crystal & system & method & remark & ²⁷Al isotropic hyperfine coupling constant [MHz] & ²⁷Al anisotropic hyperfine constant b (A∥ = a + 2b) [MHz] \\
\hline
AlN & Ge$_\text{Al}$–Va$_\text{Al}$, charge +1, spin 3/2, about Cs symmetry, nucleus: Al with 4 N at 1.87 to 1.90 Å, 3.18 Å from the atom with the most spin, mean of 2 alike & r2SCAN on HSE06 geometries & the isotropic part lacks core polarization & -9.50 & 0.23 \\